Computed values

Formula & Symmetry & Case & Method & Remark & Result & experiment \\
\hline
Ag6Pd2Sn3Sb & Pmm2 & - & PBEsol & - & density of states within about 0.4 eV of the Fermi level 0.441 states/eV per atom & - \\
FePt$_3$ & Cmcm & - & PBEsol & not the ground state & density of states within about 0.4 eV of the Fermi level 1.079 states/eV per atom; largest spin moment on one atom 3.166 μB & FePt3 (Cu3Au type, Pm-3m): ordered moment = 3.3 μB (for Fe, 0 K, saturation moment) \\
Zr$_4$V$_2$Ge$_5$ & Ibam & - & r2SCAN+rVV10 & - & density of states within about 0.4 eV of the Fermi level 0.526 states/eV per atom & - \\
NaRuO3 & R-3c & - & WC & not the ground state & density of states within about 0.4 eV of the Fermi level 0.725 states/eV per atom; spin polarisation near the Fermi level 6.78 %; largest spin moment on one atom 0.380 μB & - \\
Hf11Mo & Immm & - & PBEsol & - & density of states within about 0.4 eV of the Fermi level 1.168 states/eV per atom; shear modulus (Hill average) 36.42 GPa; Young's modulus (Hill average) 98.68 GPa; Poisson's ratio (Hill average) 0.355; longitudinal speed of sound in a polycrystal 3.452 km/s; transverse speed of sound in a polycrystal 1.637 km/s & - \\
SnGeIn4Se8 & R3m & - & LDA & - & density of states within about 0.4 eV of the Fermi level 0.281 states/eV per atom & - \\
NiSi & Pmmn & - & PBEsol & - & density of states within about 0.4 eV of the Fermi level 0.281 states/eV per atom & - \\
InSb2Se4 & Cm & Cm order & OFR2 & - & density of states within about 0.4 eV of the Fermi level 0.341 states/eV per atom & - \\
HfMoSn$_2$Se$_8$ & C2/m & - & mBEEF & - & density of states within about 0.4 eV of the Fermi level 0.372 states/eV per atom; spin polarisation near the Fermi level 42.84 %; largest spin moment on one atom 1.842 μB & - \\
Mg$_3$MoN$_3$ & Cmcm & - & r2SCAN & - & density of states within about 0.4 eV of the Fermi level 0.087 states/eV per atom & - \\
RuCu3Al8 & C222 & +3.6% biaxial strain in the (010) plane, other dimensions held & LDA & - & density of states within about 0.4 eV of the Fermi level 0.430 states/eV per atom & - \\
HfNbTaTiC$_4$ & P$\bar{1}$ & biaxial ε$_∥$ = -1.6%, (100) plane & PBEsol & - & density of states within about 0.4 eV of the Fermi level 0.285 states/eV per atom; energy relative to the unstrained cell 10.97 meV/atom; mean in-plane stress, positive in tension -10.32 GPa & - \\
LuCu$_6$O$_8$ & Fm$\bar{3}$m & - & PBEsol+SOC & - & density of states within about 0.4 eV of the Fermi level 0.453 states/eV per atom & - \\
La$_4$Zn$_4$Mg$_3$In & Pm & - & HISS & - & density of states within about 0.4 eV of the Fermi level 0.602 states/eV per atom & - \\
TiS$_2$ & Pa$\bar{3}$ & - & LDA & - & density of states within about 0.4 eV of the Fermi level 0.690 states/eV per atom & - \\
Y4Au4SiGe3 & Cm & +2.4% biaxial strain in the (010) plane, other dimensions held & HISS & - & density of states within about 0.4 eV of the Fermi level 0.319 states/eV per atom & - \\